SevenNet-l3i5 (machine-learned potential) gives MgO (Pm-3n) a relative energy (rocksalt phase = 0) of 129.8 meV per atom.

RPBE gives NNb (P6_3mc) (remark: doubtful: it includes the strain energy of another functional's geometry) a relative energy (rocksalt phase = 0) of 170.6 meV per atom.

MACE-MPA-0+D3(BJ) (machine-learned potential) predicts that TlI-type AgCl (Cmcm) has a relative energy (rocksalt phase = 0) of 22.15 meV per atom.

GFN1-xTB (tight binding) predicts that PbSe (Cmcm) (remark: doubtful: it relaxed to a cell whose proportions differ from the given one's by over 8%) has a relative energy (rocksalt phase = 0) of -12.25 meV per atom.

RPBE predicts that PbTe (P6_3/mmc) (remark: doubtful: it includes the strain energy of another functional's geometry) has a relative energy (rocksalt phase = 0) of 59.52 meV per atom.

SevenNet-0 (machine-learned potential) predicts that GeTe (P6_3/mmc) has a relative energy (rocksalt phase = 0) of 41.14 meV per atom.